[DFT (PBEsol)] CdIn₄P₄Se in R3m, (11-20)-oriented surface, 4.2 Å thick film: ionisation energy = 5.42 eV
[DFT (PBEsol)] Rh₅Zn, slab model of the (101) surface, thickness ≈ 10 Å, indexed as {331} in the underlying cubic cell, Pt substituted for the outermost Rh: workfunction = 5.05 eV
[DFT (PBEsol)] Ti₃Sn in Pm-3m, Na dopant on a Sn site (Na(Sn)), 1 out of 8: near-Fermi-level density of states (DOS, window half-width ≈ 0.4 eV) = 1.363 states/eV per atom
[DFT (LDA)] WMo3S3Te5 in Pm, neutral S-on-Te antisite (site 2 of 5), 24-atom cell, from the pure elements (remark: doubtful: it includes the strain energy of another functional's geometry): formation enthalpy = -0.82 eV
[PET-OMat-S (machine-learned potential)] AlGe2Sb in I-42d: θD from elastic constants = 291.4 K
[DFT (r2SCAN)] Ni₄Cu₅ in I4/mmm: magnetic moment per atom = 0.19 μB/atom
[WC] ScPd2Pb in Fm-3m, (110) surface, 9.3 Å film: calculated band gap = 0.00 eV
[DFT (r2SCAN)] Al4Si in I4/m, (110) surface, 13.2 Å film: workfunction = 4.23 eV